{"formula": "a-InGaZnO4 obtained at a quenching rate of 270 K ps⁻¹", "case": "Ga atom (bonded to 6 O at 1.89 to 2.16 Å), quenched structure 8, no defects", "xc": "DFT-r2SCAN", "remark": "such values missed their lab check; a learned potential made the glass", "⁷¹Ga quadrupolar coupling constant C_Q [MHz]": -7.2, "asymmetry η_Q of the quadrupole coupling tensor": 0.27}